Calculated properties

tetragonal Ba2CaCu2ZnO6 [P4/mmm, no. 123], (101) surface, thickness t = 7.3 Å | HSE12s (remark: doubtful: it includes the strain energy of another functional's geometry) | E_surf: 0.5 J m-2
CoPtCuAl5 [P4mm], (110) surface, 8.0 Å film | hybrid DFT (HSE06) (remark: doubtful: it includes the strain energy of another functional's geometry) | E_surf: 1.3 J m-2
tetragonal Ga3Al2N2P3 [I-4m2, no. 119], (100) surface, thickness t = 7.2 Å | MACE-MPA-0 (machine-learned potential) (remark: doubtful: the cells may differ in a second way, such as a distortion that only some of them made, so their differences needn't come from the stated change) | E_surf: 0.7 J m-2
hexagonal HfNiP [P63/mmc, no. 194], (11-20) surface, thickness t = 7.4 Å | DFT-PBEsol | E_surf: 2.4 J m-2
orthorhombic ordered Cs0.2Rb0.8Br [Immm, no. 71], (010) surface, thickness t = 10.4 Å | PET-MAD-S 1.6 (machine-learned potential) | E_surf: 0.1 J m-2
orthorhombic TaPd2 [Immm, no. 71], (010) surface, thickness t = 7.7 Å | HISS (remark: doubtful: it includes the strain energy of another functional's geometry) | E_surf: 2.6 J m-2
hexagonal ZrOsAs [P-62m, no. 189], (10-10) surface, thickness t = 17.0 Å | rev-vdW-DF2 (remark: doubtful: it includes the strain energy of another functional's geometry) | E_surf: 2.2 J m-2
Y5S6 [C2/m], (010) surface, 11.5 Å film | DFT (LDA) (remark: doubtful: it includes the strain energy of another functional's geometry) | E_surf: 1.7 J m-2
tetragonal CaAg2Ge2 [I4/mmm, no. 139], (100) surface, thickness t = 6.4 Å | DFT (r2SCAN) | E_surf: 1.0 J m-2
hexagonal ScAuIn [P-6m2, no. 187], (11-20) surface, thickness t = 11.6 Å | DFT (r2SCAN) | E_surf: 1.3 J m-2
monoclinic Sc6SiTe5 [C2/m, no. 12], (010) surface, thickness t = 12.2 Å | DFT-PBEsol | E_surf: 0.7 J m-2
orthorhombic Sr2HfS4 [Pbam, no. 55], (100) surface, thickness t = 7.3 Å | DFT (r2SCAN) | E_surf: 0.9 J m-2